RPBE run on indium at the coincidence-lattice interface of rhodium (111) with the titanium-terminated (111) face of TiN, area per solute 1.00 nm², supercell with 16:13 surface cells, rotation angle 13.9°, in-plane strains in TiN of -0.4% and -0.4% (remark: not checked against measurements; an idealized interface, with no sites tried inside the TiN) finished: E_seg,min (from a bulk Rh substitutional site, negative if bound) = -0.26 eV
RPBE on rescaled r2SCAN geometries run on MoSi2 (I4/mmm), free-standing 2.04 nm diameter [100] nanowire, 78 atoms per repeat, as Mo26Si52 (remark: functionals differ widely on its moments; its moments gain little, and may vanish with more k-points) finished: density of states at the Fermi level = 0.432 states/(eV atom)